{"compound": "HfZrMoZn intermetallic", "space_group": "P4mm", "system": "(110) surface plane, 4.8 Å thick layer", "method": "HSE06 hybrid DFT", "calculated energy band gap [eV]": 0.00}
{"compound": "Mn3Ga intermetallic", "space_group": "P6_3/mmc", "system": "(10-10) surface plane, 4.4 Å thick layer", "method": "r2SCAN meta-GGA", "remark": "not the ground state", "calculated energy band gap [eV]": 0.00, "experimental value": "bulk Mn3Ga (tetragonal DO22, I4/mmm): band gap 0 eV (a metal, no gap)"}
{"compound": "Cs3O2S2V", "space_group": "Imm2", "system": "(100) surface plane, 16.3 Å thick layer", "method": "vdW-DF3-opt2", "calculated energy band gap [eV]": 2.12}
{"compound": "Ca6OSSi2", "space_group": "C2/m", "method": "mTASK", "calculated energy band gap [eV]": 1.64}